Ag3Pb in Fm-3m; rSCAN (remark: doubtful: the cell and its end members may not have kept one structure); energy of mixing from Pb and Ag in the Im-3m structure 58.50 meV/atom
NaNO2 in Imm2, (110) surface, 9.1 Å film; PBE; ionization potential 5.72 eV
TaNbN in P31m, trigonal, chlorine on the nitrogen site (site 2 of 2), 1 out of 9; PET-OMat-S (machine-learned potential); substitution energy 4.96 eV
dhcp palladium, neutral vacancy (site 2 of 2), 36-atom supercell, referenced to the pure elements; PET-MAD-S 1.6 (machine-learned potential); defect formation energy 1.52 eV
ordered LiTa₀.₅Nb₀.₅O₃ in R3̄, rhombohedral, (112̄0) slab, 10.4 Å thick; MS2 (remark: doubtful: the cells may differ in a second way, such as a distortion that only some of them made, so their differences needn't come from the stated change); electron affinity 3.58 eV
CsMn₂P₂ in I4/mmm, tetragonal, selenium on the phosphorus site, 1 out of 10; PBE; lattice constant a 3.811 Å; lattice constant c 14.87 Å; mean distance from the doped site to its 4 nearest neighbours 2.400 Å; change in volume per atom 0.232 %
Ge₂N₂O in Cmc2₁, orthorhombic, (010) slab, 5.8 Å thick; PBE; electron affinity 4.90 eV
cerium sesquioxide in P3̄m1, trigonal; PBEsol; spin polarisation near the Fermi level 93.31 %; largest spin moment on one atom 0.888 μB
cubic tricesium hexafluoroaluminate in Fm3̄m, cubic, neutral vacancy on the cesium sublattice (6-fold site), supercell size: 40 atoms; PBE; net spin moment of the cell 0.996 μB; largest spin moment on one atom 0.099 μB
ordered Ge₀.₅Si₀.₅O₂ in Cmmm, orthorhombic, chlorine on the oxygen site (next to 1 Ge and 2 Si), 1 out of 16; PBEsol; lattice constant a 6.057 Å; lattice constant b 7.047 Å; lattice constant c 2.803 Å; mean distance from the doped site to its 3 nearest neighbours 2.353 Å; change in volume per atom 14.50 %
tricobalt boride in Pnma, orthorhombic, (010) slab, 9.8 Å thick; LDA; work function 4.10 eV
CoFe, (100) surface slab, around 8 Å in thickness; LDA; net moment 2.22 μB per atom
ZrTi2C in P63/mmc, (11-20) surface, 4.5 Å film; PBEsol; work function 3.37 eV
ordered Mg₀.₅Zn₀.₅O in C2/m, monoclinic, (010) slab, 7.5 Å thick; r2SCAN+D3(BJ); ionization potential 4.91 eV
TiSi in Cmmm, (010) surface, 8.3 Å film; PET-OMAD-S (machine-learned potential); surface energy 1.27 J/m²
SnGe3 in R3m, (11-20) surface, 4.2 Å film, hydrogen-capped; PBE; electron affinity 3.42 eV